Calculated properties

With r²SCAN+rVV10, we obtain for Pt2RhTe6 [P-31m] an ε_2^inter(0.5 eV) of 13, an ε_2^inter(0.75 eV) of 32, an ε_2^inter(1 eV) of 37, an ε_2^inter(1.25 eV) of 32, an ε_2^inter(1.5 eV) of 31 and an ε_2^inter(2 eV) of 26.